Calculated properties

CeZr2MoO8 (cerium zirconium molybdenum oxide) (Cmmm, orthorhombic); hybrid DFT (HSE06); computed band gap 1.64 eV